Computed values

Calculations on tetragonal Os1 Pt3 Si4 Y2 in #115 ((001) biaxial strain, ε = +2.4%) with DFT (r2SCAN) yield an average DOS within approximately ±0.2 eV of the Fermi level of 0.282 states/eV per atom, a ΔE vs. the undeformed cell of 16.11 meV per atom and a mean biaxial stress (tension positive) of 6.232 GPa.
With r2SCAN+rVV10, we obtain for trigonal Ca1 O6 P1 Pd1 in #149 ((0001) biaxial strain, ε_∥ = -3.6%, ε_⊥ = 0) (remark: doubtful: the average over energy may be far from the value at the Fermi level itself, and can even change the other way) an average DOS within approximately ±0.2 eV of the Fermi level of 0.641 states/eV per atom.
Calculations on cubic Cr1 Nb1 Zn4 in #216 with DFT (PBEsol) yield an average DOS within approximately ±0.2 eV of the Fermi level of 0.331 states/eV per atom, a spin polarization ratio near the Fermi energy of -54.59 % and a highest spin magnetic moment among all atomic sites of 2.093 μ_B.
With DFT (r2SCAN), we obtain for CoRhNiAg in Cmm2 an average DOS within approximately ±0.2 eV of the Fermi level of 0.958 states/eV per atom, a mean Fermi speed of 3.328 10⁵ m/s, a spin polarization ratio near the Fermi energy of -63.99 % and a highest spin magnetic moment among all atomic sites of 2.027 μ_B.
With rev-vdW-DF2, we obtain for hexagonal Mo1 S4 Ta1 in #187 (uniaxial [0001] strain of -1%) an average DOS within approximately ±0.2 eV of the Fermi level of 0.410 states/eV per atom.
With DFT (r2SCAN), we obtain for orthorhombic Cu2 O5 Pb3 in #71 an average DOS within approximately ±0.2 eV of the Fermi level of 0.230 states/eV per atom.
Calculations on tetragonal Ge2 Y1 in #141 ((001) biaxial strain, ε = +1%) with DFT (r2SCAN) yield an average DOS within approximately ±0.2 eV of the Fermi level of 0.318 states/eV per atom, a ΔE vs. the undeformed cell of 1.945 meV per atom and a mean biaxial stress (tension positive) of 1.494 GPa.
With LAK, we obtain for Ba4RhAg3 in R-3m an average DOS within approximately ±0.2 eV of the Fermi level of 0.566 states/eV per atom.
Calculations on rhombohedral C3 Nb5 Ti1 in #146 with vdW-DF2 yield an average DOS within approximately ±0.2 eV of the Fermi level of 0.628 states/eV per atom.
Calculations on LaCuSe in P4/nmm (on the lattice of LaAuSe) with hybrid DFT (HSE06) yield an average DOS within approximately ±0.2 eV of the Fermi level of 0.113 states/eV per atom.
Calculations on rhombohedral Co1 F6 Y1 in #148 with rMS-RPBEl (remark: doubtful: the average over energy may be far from the value at the Fermi level itself, and can even change the other way) yield an average DOS within approximately ±0.2 eV of the Fermi level of 0.673 states/eV per atom.
With hybrid DFT (HSE06), we obtain for tetragonal Ag1 N1 O1 Zr1 in #123 (pressure: 10 GPa) an average DOS within approximately ±0.2 eV of the Fermi level of 0.171 states/eV per atom and a mean Fermi speed of 7.993 10⁵ m/s.